Calculated properties

Formula; System; Theory; Remark; Result
a-InGaO (In:Ga = 1:1); "O atom (bonded to 2 In and 1 Ga; to 3 In and 1 Ga without the defect; 2.87 Å from the defect) at an O vacancy with one H 3.3 Å away (charge -1; as H on metal; the missing O was bonded to 1 In and 2 Ga; the metals nearest to the vacant site are In at 1.5 Å, Ga at 1.7 Å, Ga at 2.7 Å, Ga at 3.5 Å and In at 3.7 Å)"; r²SCAN; "not checked against measurements; a learned potential made the glass; metals trap two of the electrons, and in HSE06 such forms are almost never as stable as charge +1; without the cell's charged background, about 0.2 eV higher per unit of positive charge; with the core hole its sign may differ"; "initial-state O 1s core-level binding energy shift relative to the O average in the defect-free film -0.55 eV; defect-induced initial-state shift in the O 1s binding energy of the same atom -0.21 eV"
amorphous In-Ga-Zn-O (In:Ga:Zn = 2:1:3); "O atom (bonded to 1 In and 3 Zn; 2.45 Å from the defect) at an O vacancy with one H 3.7 Å away (charge +1; as H on metal; the missing O was bonded to 3 In and 2 Zn; the metals nearest to the vacant site are Zn at 2.2 Å, In at 2.2 Å, In at 2.3 Å, In at 2.5 Å and Zn at 2.5 Å)"; r²SCAN; "not checked against measurements; a learned potential made the glass; without the cell's charged background, about 0.2 eV higher per unit of positive charge; with the core hole its sign may differ"; "initial-state O 1s core-level binding energy shift relative to the O average in the defect-free film -0.33 eV; defect-induced initial-state shift in the O 1s binding energy of the same atom 0.28 eV"
a-InGaO (In:Ga = 2:1); "O atom (bonded to 4 In; to 3 In and 1 Ga without the defect; 3.23 Å from the defect) at interstitial H (charge -1; as a hydroxyl; nearest metals In at 2.4 Å, Ga at 2.4 Å, In at 2.6 Å, In at 2.6 Å and In at 3.1 Å)"; r²SCAN; "not checked against measurements; a learned potential made the glass; metals trap two of the electrons, and in HSE06 such forms are almost never as stable as charge +1; includes a lasting rearrangement of the glass; without the cell's charged background, about 0.2 eV higher per unit of positive charge; with the core hole its sign may differ"; "initial-state O 1s core-level binding energy shift relative to the O average in the defect-free film -0.29 eV; defect-induced initial-state shift in the O 1s binding energy of the same atom -0.38 eV"
amorphous In-Ga-Zn-O (In:Ga:Zn = 10:1:1); "O atom (bonded to 4 In; 3.44 Å from the defect) at an O vacancy (charge 0; the missing O was bonded to 2 In and 1 Ga; nearest metals In at 1.7 Å, Ga at 1.8 Å, In at 2.6 Å, Zn at 3.7 Å and Ga at 3.8 Å)"; r²SCAN; "not checked against measurements; a learned potential made the glass; with the core hole its sign may differ"; "initial-state O 1s core-level binding energy shift relative to the O average in the defect-free film 0.70 eV; defect-induced initial-state shift in the O 1s binding energy of the same atom 0.06 eV"
amorphous In-Ga-Zn oxide (In:Ga:Zn = 2:3:1); "O atom (neighbours Ga at 1.94 Å (which has 5 O), In at 2.07 Å (6 O), In at 2.16 Å (6 O); 3.02 Å from the defect) at interstitial H (charge -1; as H on metal; nearest metals In at 1.8 Å, Ga at 1.9 Å, In at 2.5 Å, Zn at 2.6 Å and In at 3.2 Å)"; r²SCAN; "not checked against measurements; a learned potential made the glass; usually not the lowest form at this charge; without the cell's charged background, about 0.2 eV higher per unit of positive charge; with the core hole its sign may differ"; "initial-state O 1s core-level binding energy shift relative to the O average in the defect-free film -0.51 eV; defect-induced initial-state shift in the O 1s binding energy of the same atom -0.72 eV"
a-GaZnO (Ga:Zn = 1:1); "O atom (bonded to 1 Ga and 3 Zn; 2.95 Å from the defect) at interstitial H (charge +1; as a hydroxyl; nearest metals Ga at 2.4 Å, Zn at 2.5 Å, Ga at 2.6 Å, Zn at 3.1 Å and Zn at 3.1 Å)"; r²SCAN; "not checked against measurements; a learned potential made the glass; includes a lasting rearrangement of the glass; without the cell's charged background, about 0.2 eV higher per unit of positive charge; with the core hole its sign may differ"; "initial-state O 1s core-level binding energy shift relative to the O average in the defect-free film 0.47 eV; defect-induced initial-state shift in the O 1s binding energy of the same atom 0.05 eV"
a-InGaZnO₄ at a low density of 4.75 g/cm³; "O vacancy holding one H (charge -1; with two electrons trapped on metals)"; r²SCAN; "not checked against measurements; a learned potential made the glass; without the cell's charged background, about 0.2 eV higher per unit of positive charge; with the core hole its sign may differ; most sites may ionize in a larger cell; some sites aren't minima in HSE06; some sites include a lasting rearrangement of the glass; most sites are probably less stable than at charge +1"; "initial-state O 1s binding energy shift (averaged over O atoms within 4 Å of the defect, relative to the same atoms in the defect-free structure, mean of 26 sites) -0.13 eV; initial-state O 1s binding energy shift (averaged over O atoms within 4 Å of the defect, relative to the same atoms in the defect-free structure, minimum of 26 sites) -0.39 eV; initial-state ΔEB(O 1s) (mean for the defect's O neighbors within 4 Å, referenced to the same atoms in the defect-free cell, highest of 26 sites) 0.17 eV"
amorphous In-Ga oxide (In:Ga = 1:5); "O atom (bonded to 2 Ga; 3.24 Å from the defect) at an O vacancy holding one H (charge -1; as H on metal; the missing O was bonded to 1 In and 2 Ga; nearest metals Ga at 1.3 Å, Ga at 1.8 Å, In at 2.4 Å, Ga at 3.1 Å and Ga at 3.6 Å)"; r²SCAN; "not checked against measurements; a learned potential made the glass; the structure isn't a minimum in HSE06; it may ionize in a larger cell; metals trap two of the electrons, and in HSE06 such forms are almost never as stable as charge +1; without the cell's charged background, about 0.2 eV higher per unit of positive charge; with the core hole its sign may differ"; "initial-state O 1s core-level binding energy shift relative to the O average in the defect-free film -1.51 eV; defect-induced initial-state shift in the O 1s binding energy of the same atom -0.21 eV"
amorphous In-Ga-Zn-O (In:Ga:Zn = 1:3:6); "O atom (bonded to 2 Ga and 1 Zn; to 2 Ga and 2 Zn without the defect; 2.70 Å from the defect) at interstitial H (charge -1; as a hydroxyl; nearest metals Zn at 2.4 Å, Ga at 2.4 Å, Ga at 2.6 Å, Ga at 2.8 Å and Zn at 3.1 Å)"; r²SCAN; "not checked against measurements; a learned potential made the glass; metals trap two of the electrons, and in HSE06 such forms are almost never as stable as charge +1; without the cell's charged background, about 0.2 eV higher per unit of positive charge; with the core hole its sign may differ"; "initial-state O 1s core-level binding energy shift relative to the O average in the defect-free film 0.09 eV; defect-induced initial-state shift in the O 1s binding energy of the same atom -0.96 eV"
a-GaZnO (Ga:Zn = 2:1); O atom (neighbours Ga at 1.85 Å (which has 4 O), Ga at 1.87 Å (4 O), Ga at 1.97 Å (5 O)) (the higher in initial-state shift of 2 such), quenched, defect-free, sample ID 3; r²SCAN; "not checked against measurements; a learned potential made the glass"; initial-state O 1s core-level binding energy shift relative to the O average in the defect-free film 0.67 eV
a-GaZnO (Ga:Zn = 5:1); "O atom (bonded to 3 Ga and 1 Zn; 3.89 Å from the defect) at interstitial H (charge -1; as H on metal; nearest metals Ga at 1.5 Å, Ga at 2.7 Å, Ga at 2.8 Å, Ga at 3.2 Å and Zn at 3.4 Å)"; r²SCAN; "not checked against measurements; a learned potential made the glass; usually not the lowest form at this charge; without the cell's charged background, about 0.2 eV higher per unit of positive charge; with the core hole its sign may differ"; "initial-state O 1s core-level binding energy shift relative to the O average in the defect-free film -0.10 eV; defect-induced initial-state shift in the O 1s binding energy of the same atom 0.07 eV"
a-InZnO (In:Zn = 2:1); "O atom (bonded to 4 In; 3.18 Å from the defect) at an O vacancy holding one H (charge +1; as H on metal; the missing O was bonded to 3 In; nearest metals In at 2.1 Å, In at 2.2 Å, In at 2.5 Å, Zn at 3.1 Å and Zn at 3.1 Å)"; r²SCAN; "not checked against measurements; a learned potential made the glass; without the cell's charged background, about 0.2 eV higher per unit of positive charge; with the core hole its sign may differ"; "initial-state O 1s core-level binding energy shift relative to the O average in the defect-free film 0.12 eV; defect-induced initial-state shift in the O 1s binding energy of the same atom 0.03 eV"
a-InZnO (In:Zn = 5:1); "O atom (bonded to 3 In; 2.61 Å from the defect) at two interstitial H from a split H2 (charge 0; as one H on metal and a hydroxyl; the metals nearest to either H are In at 1.8 Å, Zn at 2.3 Å, In at 2.6 Å, In at 2.8 Å and In at 3.2 Å)"; r²SCAN; "not checked against measurements; a learned potential made the glass; with the core hole its sign may differ"; "initial-state O 1s core-level binding energy shift relative to the O average in the defect-free film -0.60 eV; defect-induced initial-state shift in the O 1s binding energy of the same atom -0.08 eV"
a-InGaO (In:Ga = 1:2); "O atom (bonded to 2 In and 1 Ga; 2.47 Å from the defect) at an O vacancy (charge 0; the missing O was bonded to 3 In and 1 Ga; nearest metals In at 1.7 Å, Ga at 2.1 Å, In at 2.3 Å, In at 2.4 Å and Ga at 3.0 Å)"; r²SCAN; "not checked against measurements; a learned potential made the glass; with the core hole its sign may differ"; "initial-state O 1s core-level binding energy shift relative to the O average in the defect-free film -0.04 eV; defect-induced initial-state shift in the O 1s binding energy of the same atom 0.38 eV"
amorphous In-Ga-Zn-O (In:Ga:Zn = 3:2:1); "O atom (bonded to 2 In and 1 Ga; 2.89 Å from the defect) at an O vacancy holding one H (charge -1; as H on metal; the missing O was bonded to 1 In and 2 Ga; nearest metals Ga at 1.8 Å, In at 2.4 Å, Ga at 2.8 Å, In at 3.4 Å and Ga at 3.5 Å)"; r²SCAN; "not checked against measurements; a learned potential made the glass; it may ionize in a larger cell; metals trap two of the electrons, and in HSE06 such forms are almost never as stable as charge +1; without the cell's charged background, about 0.2 eV higher per unit of positive charge; with the core hole its sign may differ"; "initial-state O 1s core-level binding energy shift relative to the O average in the defect-free film 0.16 eV; defect-induced initial-state shift in the O 1s binding energy of the same atom -0.02 eV"
a-InGaO (In:Ga = 3:1); "O atom (bonded to 4 In; 2.98 Å from the defect) at interstitial H (charge +1; as a hydroxyl; nearest metals Ga at 2.5 Å, In at 2.6 Å, In at 2.9 Å, In at 3.0 Å and In at 3.1 Å)"; r²SCAN; "not checked against measurements; a learned potential made the glass; without the cell's charged background, about 0.2 eV higher per unit of positive charge; with the core hole its sign may differ"; "initial-state O 1s core-level binding energy shift relative to the O average in the defect-free film 0.44 eV; defect-induced initial-state shift in the O 1s binding energy of the same atom 0.08 eV"